{"formula": "(111) face of bare iridium", "case": "ordered monolayer of the carboxylic acid C11H5F17O2 (R-COOH → RCOO* + ½ H2, R = 1H,1H,2H,2H-perfluorodecyl), 2.24 molecules per nm², 1 per cell", "xc": "rev-vdW-DF2", "total number of gauche linkages in the tails [per cell]": 0, "average number of molecule–surface bonds [per molecule]": 2, "avg. bond length, adsorbate O to substrate Ir [angstrom]": 2.10}